compound  symmetry  system  method  remark  result
MgMn₂Ge₄O₁₂  No. 5  -  r²SCAN+U and HSE06  -  elastic modulus c46 -9.5 GPa
CsCuAlF6  Pnma  -  r2SCAN meta-GGA  has imaginary modes; without LO-TO splitting  highest-frequency Γ mode without LO–TO splitting 690 1/cm
CaBi2ZrO6  R3  -  r2SCAN meta-GGA  signs depend on the cell's orientation  r33 (ionic) -11.8 pm/V; r13 (ionic) -10.5 pm/V; r51 (ionic) -8.49 pm/V; r22 (ionic) -6.17 pm/V; r41 (ionic) -4.13 pm/V; r11 (ionic) -3.30 pm/V
HfZrO₄  No. 115  -  r2SCAN meta-GGA  -  ion-clamped dielectric constant 4.90; ionic dielectric constant ε_ion 70.0; index of refraction (n) 2.21; birefringence 0.121; R (below Eg) 0.143; electronic polarisability 9.07 Å³ per formula unit
Sr₂FeO₃Br  No. 129  calculated at 300 K  r²SCAN+U+rVV10  -  cubic anharmonicity of the forces at classical thermal amplitudes as a percentage of the harmonic term 16; four-phonon percentage of the total scattering rate of heat-carrying phonons 9; percentage contribution of tunneling to thermal conductivity 7
Ca₂SnO₂S₂  No. 12  -  r2SCAN meta-GGA  -  nearest-neighbour bond length d(Sn–O) 2.00 Å; nearest-neighbour bond length d(Ca–O) 2.27 Å; nearest-neighbour bond length d(Sn–S) 2.61 Å
Hg₃Te₂S  No. 36  p-type carriers  r²SCAN + spin-orbit coupling  The undoped crystal's own electrons and holes change the coefficient by 10 μV/K or more up to 10¹⁹ per cm³ at 300 K, up to 10²⁰ at 600 K and up to 10²⁰ at 900 K, and the second set's often at heavier doping and lower temperature too. Those values, of which some even have their sign reversed, hang on the gap, and on giving electrons and holes the same relaxation time. r2SCAN usually makes a gap too narrow  absolute Seebeck coefficient S(T = 900 K) at doping level N = 1e+18 cm⁻³ -70 μV/K; absolute Seebeck coefficient S(T = 900 K) at doping level N = 1e+19 cm⁻³ -45 μV/K; absolute Seebeck coefficient S(T = 900 K) at doping level N = 1e+20 cm⁻³ 150 μV/K; absolute Seebeck coefficient S(T = 900 K) at doping level N = 1e+21 cm⁻³ 96 μV/K
Zr(AsO4)F  C2/m  at 300 K  r2SCAN meta-GGA  -  ω at 50% κph accumulation 69 1/cm; ω at 90% κph accumulation 249 1/cm